Computed values

YLaCs₂O₄ (P2/m) was studied in HSE06 hybrid DFT, where its calculated density equals 5.864 g cm⁻³, its average distance from each atom to its closest neighbor equals 2.538 Å, its cell parameter a equals 6.312 Å, its unit-cell edge length b equals 3.643 Å, its unit-cell parameter c equals 7.184 Å and its angle β between the conventional lattice vectors a and c equals 107.1 degrees.

Within r2SCAN meta-GGA, In₅Au₃Ag₃Pd (P3m1) is found to have a calculated density of 10.17 g cm⁻³, an average distance from each atom to its closest neighbor of 2.845 Å, a cell parameter a of 5.631 Å, a unit-cell parameter c of 9.487 Å and an average distance from the Ag site to its 10 nearest neighbors of 2.875 Å.

NaZnI3 (C2/m) was studied in r2SCAN+rVV10, where its calculated density equals 4.434 g cm⁻³, its average distance from each atom to its closest neighbor equals 2.725 Å, its cell parameter a equals 13.65 Å, its unit-cell edge length b equals 10.76 Å, its unit-cell parameter c equals 4.788 Å and its angle β between the conventional lattice vectors a and c equals 91.27 degrees.

Within DFT (PBEsol), InGaAs2 (Pmm2) is found to have a calculated density of 6.749 g cm⁻³, an average distance from each atom to its closest neighbor of 2.755 Å, a cell parameter a of 5.323 Å, a unit-cell edge length b of 5.335 Å, a unit-cell parameter c of 2.897 Å and an average distance from the As site to its 6 nearest neighbors of 2.803 Å.

In₂La (P6/mmm) was studied in DFT (PBEsol), where its calculated density equals 7.551 g cm⁻³, its average distance from each atom to its closest neighbor equals 3.065 Å, its cell parameter a equals 4.983 Å, its unit-cell parameter c equals 3.768 Å and its average distance from the La site to its 14 nearest neighbors equals 3.486 Å.

Within r2SCAN meta-GGA, AsTaO₄ (Cmc2₁) is found to have a calculated density of 6.776 g cm⁻³, an average distance from each atom to its closest neighbor of 1.888 Å, a cell parameter a of 3.900 Å, a unit-cell edge length b of 14.40 Å, a unit-cell parameter c of 5.584 Å and an average distance from the As site to its 6 nearest neighbors of 2.319 Å.

Within DFT (PBEsol), Ni5CuGa4 (P4/mmm) (remark: doubtful) is found to have a calculated density of 8.998 g cm⁻³.

InPd₅Zr (P4/mmm) was studied in r2SCAN meta-GGA, where its calculated density equals 10.08 g cm⁻³, its average distance from each atom to its closest neighbor equals 2.735 Å, its cell parameter a equals 4.013 Å, its unit-cell parameter c equals 7.549 Å and its average distance from the In site to its 8 nearest neighbors equals 2.709 Å.